Crystal; Space group; Method; Result
barium cadmium platinum oxide Ba3CdPtO6; No. 167; r²SCAN; calculated band gap 2.74 eV
ordered TaW0.75Mo0.25; No. 47; r²SCAN; states at the Fermi level 0.78 per eV per atom
Cs2PaO4; I4/mmm; HSE06; calculated least direct gap 0.72 eV
Zr6RhAu intermetallic; No. 200; r²SCAN; "mean Bader basin volume (Zr) 17.7 Å³; mean Bader basin volume (Rh) 28.1 Å³; mean Bader basin volume (Au) 29.1 Å³"
spinel Al2HgSe4; -; r²SCAN; "mean Bader basin volume (Hg) 26.3 Å³; mean Bader basin volume (Al) 5.8 Å³; mean Bader basin volume (Se) 30.9 Å³"
Sr2Bi2O7; Imma; r²SCAN; "elastic constant (C44) 71.8 GPa; elastic constant (C55) 53.7 GPa; elastic constant (C66) 77.0 GPa"
lithium gallium rhodium oxide Li4GaRh3O8; No. 166; HSE06; calculated band gap with spin-orbit coupling 3.37 eV
Ca3Mg2Zn2 intermetallic; No. 12; r²SCAN; "states at the Fermi level per eV per atom of its element (Ca 3d) 0.73; states at the Fermi level per eV per atom of its element (Zn 3d) 0.006"
ZrV2B4; Immm; r²SCAN; "permittivity at 633 nm (ε1) 1.0; permittivity at 633 nm (ε2) 21"
Mg14ZrAl intermetallic; No. 38; r²SCAN; "unscreened plasma energy of free electrons 4.03 eV; least unscreened plasma energy over polarisations 3.45 eV; lowest plasmon 11.62 eV; plasmonic quality −ε1/ε2 at 633 nm 1.2; sunlight absorbed by an opaque piece 21 %; daylight through a 10 nm film 20 %"
sodium tantalum niobium nitride Na2TaNbN4; No. 10; r²SCAN; distance to the next valence band 0.00 eV
rock-salt NbC; Fm-3m; r²SCAN; "mean Bader basin volume (Nb) 10.8 Å³; mean Bader basin volume (C) 11.7 Å³"
strontium palladium americium oxide Sr2PdAmO6; No. 14; r²SCAN; states at Fermi level with spin-orbit coupling 0.05 per eV per atom
Tl2PbI4; C2/m; r2SCAN+rVV10 shifted to the HSE06 gap; "refractive index at long wavelengths 2.50; electronic permittivity 6.25; refractive index at 589 nm 2.74; birefringence at long wavelengths 0.088; birefringence at 589 nm 0.114; onset of direct absorption at 1 per μm 2.77 eV"
AgCeOTe; No. 129; r²SCAN; hole mass (along c) 37 m_e
ruthenium gallium boride Ru4Ga3B2; No. 123; r²SCAN; "electrons per atom (filled shells, Ru 4d) 7.4; band centre from the Fermi level (filled shells, Ru 4d) -2.94 eV; electrons per atom (filled shells, Ga 4s) 0.9; band centre from the Fermi level (filled shells, Ga 4s) -8.27 eV; electrons per atom (filled shells, Ga 4p) 2.0; band centre from the Fermi level (filled shells, Ga 4p) -4.89 eV"